Calculated properties

1. GeSc (space group P63/mmc, No. 194), dilute Ga impurity: PBEsol gallium heat of solution 0.62 eV, ΔH_sol(Ga) at saturation 0.92 eV, volume change per Ga solute atom 1.4 Å³, heat of solution at saturation minus that from the element 0.30 eV
2. defect chalcopyrite Al2HgS4 (101) surface: r2SCAN surface formation energy 0.56 J/m^2